Simulation summary

AsS (C2/m) | optPBE-vdW (remark: doubtful: it relaxed to a cell whose proportions differ from the given one's by over 8%) | DOS within ~0.4 eV of EF: 0.068 states/eV per atom
Hf₄Ti₃N₇ (R3m), C_N defect (site 5 of 7), 14.3% C substitution | TASK | DOS within ~0.4 eV of EF: 0.307 states/eV per atom
W₂Mo₇Pt₃ (Pm), Hf_W defect (site 2 of 2), 1-in-4 replacement | HSE | DOS within ~0.4 eV of EF: 0.639 states/eV per atom
Co₅RuGe₂Si (Amm2) | GGA-PBEsol | DOS within ~0.4 eV of EF: 1.192 states/eV per atom | spin polarisation in the vicinity of the Fermi level: -51.84 % | highest spin magnetic moment among all atomic sites: 1.063 μ_B | mixing energy relative to Ru₆Ge₂Si and Co₆Ge₂Si in the P-62m structure: 14.01 meV/atom
Y₂ZrInC (P4/mmm), Ag_In defect, 1-in-6 replacement | r²SCAN | DOS within ~0.4 eV of EF: 0.481 states/eV per atom
HfCoGe (P-62c) | HSE12s | DOS within ~0.4 eV of EF: 0.248 states/eV per atom
CaNiSb₂ (P4/nmm) | r²SCAN | DOS within ~0.4 eV of EF: 0.541 states/eV per atom
Y₂IrRh₃Ge₄ (P-4m2) | r²SCAN | DOS within ~0.4 eV of EF: 0.435 states/eV per atom
V13Pd3 (Amm2), neutral V vacancy (site 4 of 7), 32-atom cell | r2SCAN+SOC | DOS within ~0.4 eV of EF: 1.054 states/eV per atom
ScPtZn (P31m) | HSE | DOS within ~0.4 eV of EF: 0.547 states/eV per atom
Ca₅Ag₂Cd (Fmmm), Hg_Ag defect, 1-in-8 replacement | GGA-PBEsol | DOS within ~0.4 eV of EF: 0.735 states/eV per atom
Pt₇In (Fm-3m), Cd_In defect, 1-in-8 replacement | HISS | DOS within ~0.4 eV of EF: 0.855 states/eV per atom
CsCl-type CoSi, Mo_Co defect, 1-in-16 replacement | r²SCAN | DOS within ~0.4 eV of EF: 0.286 states/eV per atom | spin polarisation in the vicinity of the Fermi level: -14.26 % | net spin magnetic moment per cell: 12.68 μ_B | highest spin magnetic moment among all atomic sites: 1.001 μ_B
La3YPt8 (Cm), Ba substituting for La (next to 4 La and 12 Pt), 1 in 9 | r2SCAN+SOC (remark: doubtful: the average over energy may be far from the value at the Fermi level itself, and can even change the other way) | DOS within ~0.4 eV of EF: 0.476 states/eV per atom
Ba₂SrAg (R3m) | r²SCAN | DOS within ~0.4 eV of EF: 1.177 states/eV per atom
Fe2B (I4/mcm), Pd substituting for Fe, 1 in 16 | GGA-PBEsol | DOS within ~0.4 eV of EF: 0.814 states/eV per atom | spin polarisation in the vicinity of the Fermi level: -11.50 % | net spin magnetic moment per cell: 25.85 μ_B | highest spin magnetic moment among all atomic sites: 1.928 μ_B